Calculated properties

crystal; space group; method; result
Sc3Pd4Ge4; Immm; r2SCAN+rVV10; "ρ 7.59 g/cc; energy relative to the most stable decomposition products 10 meV per atom; cohesive energy 5.12 eV per atom; electronic DOS g(EF) 0.53 per eV per atom"
RhTaO4; I41md; DFT-r2SCAN; E_form -2.19 eV per atom
Mg5NiO6; C2/m; DFT-r2SCAN; E_form -2.67 eV per atom
PdTeCl2; P-1; r2SCAN+rVV10; B0 26 GPa
EuY2O4; Fd-3m; DFT-r2SCAN; "MFP below which phonons contribute 50% of κ_lat at room temperature (r²SCAN, BTE) 118.7 nm; Γ_4ph/Γ_total of heat-carrying phonons at room temperature (r2SCAN, BTE) 2.8 %"
ordered Cd0.2Zn0.8Se; I-4; HSEsol; V/N 23.3 A^3/atom
Sr2ScGaO5; Ima2; Boltzmann equation in r2SCAN; "off-diagonal fraction κOD/κL at room temperature (BTE, r2SCAN) 18.94 %; ratio of maximum to minimum directional lattice thermal conductivity at room temperature from the Boltzmann transport equation with the r2SCAN functional 1.03; smallest eigenvalue of the κL tensor at room temperature (r2SCAN-BTE) 3.05 W/mK; r2SCAN BTE mode-averaged phonon linewidth normalized by frequency at room temperature 3.25 %; isotropic average of the lattice thermal conductivity at room temperature at the r2SCAN level 3.11 W/mK"
Y3AlO6; R-3; DFT-HSE06; E_form -3.54 eV per atom
rubidium ruthenate(VI); Pnma; DFT-r2SCAN; "attenuation length at a wavelength of 30.4 nm from time-dependent DFT 25.5 nm; attenuation length at a wavelength of 58.4 nm from time-dependent DFT 7.8 nm; TDDFT reflectance at 30.4 nm 0.75 %; TDDFT reflectance at 58.4 nm 7.6 %"
gamma-Ba4Ta2O9; P63/m; DFT-r2SCAN; "ρ 6.59 g/cc; energy relative to the most stable decomposition products -15 meV per atom; cohesive energy 6.52 eV per atom"
Sc2ZrN3; C2/m; DFT-r2SCAN; "reflectivity difference ΔR between polarisations at λ = 633 nm 8 points; mean interband contribution to Im ε between 800 and 2500 nm 0.3; average C_abs/V of a small sphere in water (λ = 700–1350 nm) 33.8 μm² per μm³; average C_abs/V of a small sphere in water (λ = 400–700 nm) 11.2 μm² per μm³"
clinopyroxene magnesium metagermanate; -; harmonic phonons in HSE06 (as a correction to r2SCAN's); "one-dimensional root-mean-square displacement of oxygen at 298 K (HSE06) 0.075 Å; HSE06 oxygen phonon band center 494 cm^-1"
Mg6GeO8; Fm-3m; DFT-HSE06; net magnetic moment μ 0.00 μ_B/atom
orthorhombic zinc tin nitride; Pna21; DFT-HSE06; net magnetic moment μ 0.00 μ_B/atom
La2Pt; R-3m; isotropic Eliashberg theory in r2SCAN; superconducting critical temperature Tc (isotropic Migdal–Eliashberg, r2SCAN) 2.0 K
3R delafossite YCuO2; -; DFT-HSE06; E_form -2.53 eV per atom
Y2Au2In; P4/mbm; DFT-r2SCAN; RMS Fermi velocity vF,rms 4.65 10⁵ m/s
In2Te2S; Imm2; derived from AMSET without the carriers' screening of phonons (r2SCAN's bands fitted to HSE06's, with spin-orbit coupling), and from the phonons' Boltzmann equation (r2SCAN+rVV10); peak n-type ZT at 600 K with the lattice thermal conductivity scaled from 300 K 0.268
TiTa5C6; C2/m; DFT-r2SCAN; "ρ 12.94 g/cc; energy relative to the most stable decomposition products 0 meV per atom; cohesive energy 8.29 eV per atom; electronic DOS g(EF) 0.31 per eV per atom"
AgMgInSe3; Cm; DFT-HSE06; "κ_lat (a axis, 300 K, HSE06 BTE) 1.88 W/mK; bb component of the lattice thermal conductivity tensor at room temperature (BTE with HSE06 force constants) 2.24 W/mK; c-axis κl at room temperature obtained by solving the BTE at the HSE06 level 1.77 W/mK; mean free path above which phonons carry half of the heat at room temperature (Boltzmann transport, HSE06) 85.9 nm; average lattice thermal conductivity without isotope scattering at room temperature from the Boltzmann transport equation using HSE06 1.98 W/mK; proportion of heat-carrying phonon scattering due to 4-phonon interactions at room temperature (Peierls-Boltzmann equation, HSE06 hybrid functional) 28.4 %"
NbPSe; Immm; DFT-PBEsol; net magnetic moment μ 0.00 μ_B/atom
Sc3HfO4; Cmmm; DFT-r2SCAN; "spin polarization of the current (negative for minority spin) 0.00 %; lowest Drude plasma frequency in any crystal direction 5.13 eV; intraband plasma frequency maximised over crystal directions 6.27 eV; ρλ product 9.6 10⁻¹⁶ Ω m²; product of bulk resistivity and mean free path along the most favourable axis 8.6 10⁻¹⁶ Ω m²; resistivity scaling figure of merit ρ0 × λ (worst axis) 11.2 10⁻¹⁶ Ω m²"
CdIn2GeN4; I-42m; DFT-HSE06; calculated bandgap energy 1.15 eV
La2WN3; Immm; DFT-r2SCAN; "shear modulus μ 82 GPa; elastic modulus (E) 210 GPa"
Mn6RhPt; P4/mmm; DFT-r2SCAN; "solar-weighted absorptance of a planar surface 42 %; luminous transmittance in daylight (10 nm film) 16 %; −Re(ε)/Im(ε) at a wavelength of 633 nm 0.04; R(633 nm) 61 %; mean interband contribution to Im ε between 800 and 2500 nm 25.4; average C_abs/V of a small sphere in water (λ = 700–1350 nm) 2.9 μm² per μm³"
manganese aluminum oxide spinel; Fd-3m; r2SCAN+U; minimum optical vibrational frequency 201 cm^-1
triiron aluminide; Fm-3m; Meep, on r2SCAN; "WGP ER (λ = 248 nm) 20.4 dB; WGP transmission T (λ = 248 nm) 43 %"
Ba2Ca2P2O; I4/mmm; r2SCAN+rVV10; net magnetic moment μ 0.00 μ_B/atom
Ca2Cu3AlGe4; P-4m2; DFT-r2SCAN; net magnetic moment μ 0.00 μ_B/atom
YInO3; P63cm; r2SCAN+rVV10; "ρ 6.02 g/cc; energy relative to the most stable decomposition products 4 meV per atom; cohesive energy 6.02 eV per atom"
Sc6Pt5Ag; Immm; DFT-r2SCAN; B0 139 GPa
Ni5Ir; C2/m; DFT-r2SCAN; net magnetic moment μ 0.81 μ_B/atom